Simulation summary

Sc2Se7Ti2 [No. 12] by LDA+U (remark: doubtful) => hole mass (harmonic mean over directions) 0.366 m_e
GeS6TaV, freestanding sheet by LDA (remark: doubtful: the gap is so narrow that the bands may be inverted) => hole mass (harmonic mean over directions) 0.908 m_e
chalcopyrite silver indium disulfide [No. 122], -3% (110) biaxial strain, out-of-plane dimension fixed by PBEsol => hole mass (harmonic mean over directions) 0.167 m_e, energy relative to the unstrained cell 19.99 meV/atom, mean in-plane stress, positive in tension -4.748 GPa
BiLiO6Te [No. 74], (001) biaxial strain, ε = +1% by r2SCAN => hole mass (harmonic mean over directions) 2.974 m_e, energy relative to the unstrained cell 1.825 meV/atom, mean in-plane stress, positive in tension 1.870 GPa
KNiPS4 [No. 136], (001) biaxial strain, ε = +2% by PBEsol (remark: doubtful) => hole mass (harmonic mean over directions) 4.439 m_e
monoclinic HfO2 [P21/c], -1.5% biaxial strain in the (010) plane by WC => hole mass (harmonic mean over directions) 2.598 m_e
Cs2Pt3S2Se2 [No. 42], +2% (001) biaxial strain, out-of-plane dimension fixed by PBEsol => hole mass (harmonic mean over directions) 0.991 m_e, energy relative to the unstrained cell 6.180 meV/atom, mean in-plane stress, positive in tension 1.805 GPa
HfS6SnZr [No. 156], (0001) biaxial strain, ε = +1% by LDA => hole mass (harmonic mean over directions) 0.639 m_e
Al3CdGaO8Zn [No. 160], (0001) biaxial strain, ε = -0.75% by LDA => hole mass (harmonic mean over directions) 0.961 m_e
AsIn4P3 [No. 8] by r2SCAN+D3(BJ) => hole mass (harmonic mean over directions) 0.141 m_e, shear modulus (Hill average) 33.00 GPa, Young's modulus (Hill average) 85.21 GPa, Poisson's ratio (Hill average) 0.291, Vickers hardness (empirical estimate) 4.984 GPa
MgPbSeTe [No. 156] by WC => hole mass (harmonic mean over directions) 0.444 m_e
PbGeSSe [Pmc21] by LDA => hole mass (harmonic mean over directions) 0.476 m_e
GeLi8O6 [No. 185], ε = +4.5% along [1-100], all other strain components zero by r2SCAN => hole mass (harmonic mean over directions) 2.371 m_e, energy relative to the unstrained cell 8.229 meV/atom, uniaxial stress, positive in tension 6.017 GPa
Ba3Al2HfO8 [Cm] by PBEsol => hole mass (harmonic mean over directions) 1.815 m_e
MgAl2SiO6 [P-3m1], +3% biaxial strain in the (0001) plane by r2SCAN => hole mass (harmonic mean over directions) 1.378 m_e
In3SSe2 [No. 8] by PBE+D3(BJ) => hole mass (harmonic mean over directions) 0.154 m_e
W4SeTe7 [P3m1] by rev-vdW-DF2 => hole mass (harmonic mean over directions) 1.347 m_e
HfSn2GeO8 [Cmm2], +1.5% uniaxial strain along [100] by r2SCAN => hole mass (harmonic mean over directions) 1.589 m_e
scheelite strontium tungsten oxide, [001] axis strained uniaxially by +2.4% by mBJ => hole mass (harmonic mean over directions) 2.946 m_e
CLi4S6Si [No. 5] by PBE => hole mass (harmonic mean over directions) 1.077 m_e
TiSiO4 [I41md], +0.75% biaxial strain in the (100) plane by PBE => hole mass (harmonic mean over directions) 1.645 m_e, energy relative to the unstrained cell 1.842 meV/atom, mean in-plane stress, positive in tension 4.294 GPa
SiWO5 [I4mm], at 8 GPa by PBEsol (remark: doubtful) => hole mass (harmonic mean over directions) 1.309 m_e
GaIn3Se3Te [No. 6], (001) biaxial strain, ε = -2.25% by LDA => hole mass (harmonic mean over directions) 0.174 m_e
Al2HfO6Sr [No. 123] by revTPSS => hole mass (harmonic mean over directions) 0.807 m_e
Ag2ClI [No. 166] by PBEsol => hole mass (harmonic mean over directions) 0.432 m_e
AsLi6P [No. 187], (10-10) biaxial strain, ε = +1.5% by SCAN => hole mass (harmonic mean over directions) 0.533 m_e, energy relative to the unstrained cell 2.032 meV/atom, mean in-plane stress, positive in tension 1.415 GPa
barium ditelluride [No. 140], +2% (001) biaxial strain, out-of-plane dimension fixed by PBE => hole mass (harmonic mean over directions) 0.396 m_e, energy relative to the unstrained cell 6.784 meV/atom, mean in-plane stress, positive in tension 1.302 GPa
B2GaN3 [No. 155] by rVV10 (remark: doubtful) => hole mass (harmonic mean over directions) 0.886 m_e
WMo3SSe7, sheet, +2% biaxial strain in its plane by GFN1-xTB (tight binding) => hole mass (harmonic mean over directions) 1.699 m_e, energy relative to the unstrained cell 7.924 meV/atom, mean in-plane stress, positive in tension 1.915 N/m
TiGeSiO6 [P2], -3.6% uniaxial strain along [001] by PBEsol => hole mass (harmonic mean over directions) 2.328 m_e, energy relative to the unstrained cell 5.091 meV/atom, uniaxial stress, positive in tension -2.537 GPa
K2NbO6Ta [No. 123], under +1.8% shear between [001] and [100] by r2SCAN+D3(BJ)-ATM (remark: doubtful) => hole mass (harmonic mean over directions) 1.466 m_e
AsGa4In2P5 [No. 8], [100] axis strained uniaxially by -2.4% by revPBE => hole mass (harmonic mean over directions) 0.234 m_e